Simulation summary

## Fe2Na2OSe2 in I4/mmm
r²SCAN results
lowest optical phonon at the zone centre (negative if imaginary): 77.01 cm⁻¹

## Hf6Mo2Pd3W in Cmmm
HSE results
volume: 18.2 Å³/atom